| Formula | Case | Functional | Remark | Electron affinity (from the bulk band edge, mean of both faces) [eV] |
|---|---|---|---|---|
| isolated slab with 5 metal-atom layers built from bulk P21/c ZrO<sub>2</sub> in the (111) orientation | each face losing 1 O per 49 Å² and gaining 2 F for every O lost | r2SCAN+rVV10 | not checked against measurements; the k-mesh can miss a band edge | 3.77 |
| a free-standing (011) film of 4 cation layers cut from monoclinic (P21/c) HfO2 | bare | HSE06 on r2SCAN+rVV10 geometries | not checked against measurements; the k-mesh can miss a band edge | 1.41 |
| a free-standing (110) film of 8 cation layers cut from polar orthorhombic (Pca21) Hf0.5Zr0.5O2 | polar axis c, Hf and Zr in alternate planes, with 1 NH3 taken up on each face per 37 Å² cell | r2SCAN+rVV10 | not checked against measurements; sensitive to the arrangement of H; the k-mesh can miss a band edge | 1.62 |